Computed values

At the r2SCAN level, YGaN2 [Pmc21] shows a net spin moment of 0.00 μ_B/atom.

At the r2SCAN+rVV10 level, ordered Hg0.5Zn0.5Se [R3m] shows a ΔH_f of -0.50 eV atom⁻¹.

According to HSE06, InAl2N3 [Cmc21] has a largest principal value of the lattice thermal conductivity tensor at room temperature (HSE06, phonon BTE) of 68.44 W m⁻¹ K⁻¹.

According to r2SCAN, ordered Mg0.8Cd0.2Te [R3m] has a compression modulus of 38 GPa.